First-principles data

compound; space group; case; functional; remark; result
fluorinated monoclinic HfO2(-111), with 18.3 F per nm²; -; "C atom (bonded to O and 2 C; one of 2 alike) of intact adsorbed acetylacetone (enol), coverage 0.76 per nm²"; PBEsol ΔSCF on r2SCAN+rVV10 geometries; "not checked against measurements; the surface is metastable, as it has a lower form; a bond of the surface opens"; C 1s CLS (ref. C in gas-phase acacH, bonded to O and 2 C, heavy-neighbour distances 1.25, 1.43 and 1.50 Å) 1.83 eV
Si0.5Ge0.5(100)-(2×1), with one F on each dimer atom; -; etch step (*Ge)2(*SiF)GeF + HF(g) → (*Ge)(*SiF)GeF2 + *GeH (HF breaking the Ge-Ge back bond), 1.22 nm² cell; transition-state theory on HSE06-D3(BJ)//r2SCAN+rVV10; "r2SCAN+rVV10 missed its lab check on barriers; one random arrangement of the alloy"; "log10 of the gas-surface reaction rate per open site in s⁻¹ at 1 Torr and 25 °C, gas phase as the initial state -19.2; log10 of the gas-surface reaction rate per open site in s⁻¹ at 1 Torr and 250 °C, gas phase as the initial state -9.8; log10 of the gas-surface reaction rate per open site in s⁻¹ at 1 Torr and 600 °C, gas phase as the initial state -4.6; log10 of the rate constant (s⁻¹) from the adsorbed state at 25 °C -16.5; log10 of the rate constant (s⁻¹) from the adsorbed state at 250 °C -4.0; log10 of the rate constant (s⁻¹) from the adsorbed state at 600 °C 2.6"
monoclinic ZrO2; P2_1/c, No. 14; Pd at the Zr position, charge 0, atom: O with 3 Zr at 2.07 to 2.13 Å, 2.9 Å from the defect; HSE06 ΔSCF on r2SCAN geometries; such values missed their lab check; "O 1s core-level shift relative to the same site in the perfect crystal -0.69 eV; O 1s core-level binding energy shift relative to the average over O sites in the perfect crystal -0.45 eV"
amorphous form of Ga2O3; -; "Ga atom (neighbours O at 1.85, 1.92, 1.96, 2.04, 2.09 and 2.10 Å; nearest metal Ga at 2.82 Å; 3.77 Å from the defect) at an O vacancy (charge +2; the missing O was bonded to 3 Ga; nearest metals Ga at 1.9 Å, Ga at 2.1 Å, Ga at 2.3 Å, Ga at 3.0 Å and Ga at 3.1 Å)"; LAK on r2SCAN geometries; "such values missed their lab check; a learned potential made the glass; includes a lasting rearrangement of the glass"; "C_Q (e²qQ/h) of ⁷¹Ga -25.9 MHz; quadrupolar asymmetry 0.67"